We ran TM on the LuSeO3F(100) surface (No. 11) (slab thickness = 8.5 Å) (remark: doubtful: it includes the strain energy of another functional's geometry) and found that its surface energy is 0.54 J/m².

When the (10-11) surface of RuCo6 (R-3) (12.4 Å film) is calculated with PBEsol, the surface energy is 3.02 J/m².

When a (110) slab of Ba8ZnGa2 intermetallic (No. 12) (slab thickness = 11.0 Å) is calculated with HSE06 (remark: doubtful: it includes the strain energy of another functional's geometry), the surface energy is 0.40 J/m².

When a (11-20) slab of platinum nickel silicide (PtNi2Si3) (No. 160) (slab thickness = 5.6 Å) is calculated with PBEsol (remark: doubtful: the cells may differ in a second way, such as a distortion that only some of them made, so their differences needn't come from the stated change), the surface energy is 1.69 J/m².

We ran PBEsol on the SbVO4(001) surface (No. 14) (slab thickness = 7.7 Å) (remark: not the ground state) and found that its surface energy is 0.33 J/m².

We ran PBEsol on a (100) slab of sodium tantalum sulfide (Na3TaS4) (No. 121) (slab thickness = 12.3 Å) and found that its surface energy is 0.35 J/m².

When the (010) surface of Ti2N2O (Cmc21) (12.0 Å film) is calculated with PBEsol, the surface energy is 1.42 J/m².

We ran rSCAN on the wurtzite AlAs(11-20) surface (slab thickness = 14.0 Å) (remark: doubtful: it includes the strain energy of another functional's geometry) and found that its surface energy is 0.77 J/m².